According to an optimally tuned hybrid (PBE-based), SrY2O4 (Pnma) has a tuned short-range Fock exchange fraction α of 26.9 % and a position variance ⟨r²⟩ − ⟨r⟩² of the tuning Wannier function of 1.24 Å².
At the r2SCAN meta-GGA level, Sc₂NbN (scandium niobium nitride) (Immm) shows a net magnetic moment μ of 0.00 Bohr magnetons per atom.